r2SCAN+D3(BJ) run on CaZnOS in No. 186, under uniaxial strain of -1.5% in the [11-20] direction finished: total (electronic + ionic) dielectric constant = 9.8
DFT (PBEsol) run on YCuOTe in P4/nmm finished: total (electronic + ionic) dielectric constant = 18.8
DFT (PBEsol) run on beta-TaNO in P21/c, -1% biaxial strain in the (001) plane finished: total (electronic + ionic) dielectric constant = 25.3
DFT (PBEsol) run on LuGa2AlO6 in No. 148 finished: total (electronic + ionic) dielectric constant = 16.5
DFT (PBEsol) run on LaLuY2O6 in No. 6 finished: total (electronic + ionic) dielectric constant = 20.7
DFT-LDA run on MgAg2SiS4 in I-42m, at 2 GPa finished: total (electronic + ionic) dielectric constant = 8.4
r2SCAN meta-GGA run on K3HCl2 in No. 164, with the lattice vectors of Rb3HCl2 finished: total (electronic + ionic) dielectric constant = 9.8
DFT (PBEsol) run on Mg3Zn2S3Se2 in R3m, at 3 GPa finished: total (electronic + ionic) dielectric constant = 7.6